r2SCAN predicts that YLu3O6 (Ia-3) has an E_form of -3.86 eV per atom. derived from HSE06, and from the study of self-trapping (r²SCAN+rVV10, with the carrier's self-interaction removed), with any spin-orbit correction gives K2C2O4 (Pbam) a calculated bandgap with any SOC correction, minus the depth of the hole polaron level of 1.25 eV.